DFT results

* B in place of Si at the Pnma-NiSi(010)/TaN(0001) coincidence interface, the latter Ta-terminated and WC-type, one solute atom per 1.42 nm², with TaN strained 3.5% and -3% to fit a 5:19 surface-cell match at 7.4° rotation: r²SCAN (remark: not checked against measurements; an idealized interface, with no sites tried inside the TaN; the host has moments that may be an artifact; the conductor would break within itself first) free-surface segregation energy from a substitutional site in bulk NiSi (negative if bound), solute on the NiSi fracture surface -0.76 eV
* CH2CNH on Al/Ru-terminated RuAl(110): r²SCAN+rVV10//rev-vdW-DF2 (remark: the same calculation in rev-vdW-DF2 missed its lab check; the slab's lower magnetic state isn't used) energy of adsorption (negative = exothermic) -2.86 eV, ΔE_form with CH4, NH3 and H2 gases as the energy reference 1.92 eV
* gas-phase silylation Ir(acac)3 + SiH4 → Ir(SiH3)(acac)2 + Hacac, Hacac: acetylacetone (enol), acac: acetylacetonate: r²SCAN-D4//ωB97X-D3(BJ) (remark: not checked against measurements) enthalpy of reaction at 298 K 14.2 kJ/mol
* β-Ga2O3, substitutional tellurium impurity at the oxygen site (Te_O), charge +1, spin 1/2, on the O site with 3 Ga at a mean 1.91 Å, about Cs symmetry, nucleus: Ga with 3 O at 1.82 to 1.83 Å and 1 Te at 2.51 Å, 2.51 Å from the atom with the most spin: HSE06 (remark: this charge is never the stable one; the isotropic part lacks core polarization) Fermi contact term for ⁶⁹Ga -29.7 MHz, ⁶⁹Ga anisotropic hyperfine parameter b (A∥ = a + 2b) -0.67 MHz
* w-AlN, substitutional osmium impurity at the aluminum site (Os_Al), charge -1, spin 1, about C3v symmetry, nucleus: Al with 4 N at 1.82 to 1.90 Å, 3.14 Å from the atom with the most spin, mean of 6 alike: r²SCAN on HSE06 geometries (remark: the isotropic part lacks core polarization) isotropic ²⁷Al HFCC 9.66 MHz, ²⁷Al dipolar hyperfine coupling b (A_∥ = a_iso + 2b) -0.71 MHz
* tetragonal SrTiO3, substitutional cadmium impurity at the titanium site (Cd_Ti), charge -1, spin 1/2, about C1 symmetry, nucleus: O with 1 Ti at 1.79 Å, 1 Cd at 2.15 Å and 4 Sr at 2.62 to 2.99 Å, 4.87 Å from the atom with the most spin: HSE06 (remark: this charge is never the stable one; some of the distortion may be the host's own) smallest-magnitude principal value of the ¹⁷O hyperfine tensor -2.26 MHz, ¹⁷O principal hyperfine coupling constant (middle by magnitude) -2.36 MHz, ¹⁷O A-tensor eigenvalue of largest magnitude -8.40 MHz, core-polarization contribution to the ¹⁷O isotropic hyperfine coupling constant 1.64 MHz
* a-In-Ga-O (cation ratio In:Ga = 2:1), O atom (of a hydroxyl; neighbours In at 2.03 Å (which has 4 O), In at 2.17 Å (6 O); H at 0.969 Å; 0.97 Å from the defect) at interstitial H (charge +1; as a hydroxyl; nearest metals In at 2.4 Å, In at 2.4 Å, In at 3.0 Å, Ga at 3.1 Å and Ga at 3.1 Å): HSE06 ΔSCF on r²SCAN geometries (remark: a learned potential made the glass; without the cell's charged background, about 0.2 eV higher per unit of positive charge) ΔBE(O 1s) relative to the O mean in the defect-free film 1.16 eV
* W substituting for Al at the coincidence θ-CuAl2–TaN interface (Al-terminated CuAl2(001), Ta-terminated WC-type TaN(0001)), one solute atom per 1.08 nm², with TaN strained 0.1% and -3.7% to fit a 3:15 surface-cell match at 15° rotation: r²SCAN (remark: not checked against measurements; an idealized interface, with no sites tried inside the TaN; a lower, rearranged form isn't counted; the host has moments that may be an artifact; the conductor would break within itself first; the fracture surfaces are metastable) energy of segregation to the TaN free surface created by fracture, from a substitutional site in bulk CuAl2 (negative if exothermic) 0.78 eV